Calculated properties

Mn2Te (Cmcm) / rVV10 (remark: not the ground state; doubtful: a reported test of magnetic order or of stability may not show what is said of it) / net magnetic moment 0.27 μB per atom